crystal, space group, method, result, observed
CsRbLi2Zn2O4, C222, DFT (PBEsol), total (electronic + ionic) dielectric constant 15.2, -
Ga2AlInP4, Cm, DFT (PBEsol), E_form -0.23 eV per atom, -
orthorhombic ordered K₀.₅Rb₁.₅Sr₂BiAs, Imm2, r2SCAN+SOC, E_form -0.90 eV per atom, -
4H-SiC, P63mc, DFT-LDA, calculated energy band gap 2.19 eV, "band gap = 3.26 eV (4H, 300 K)"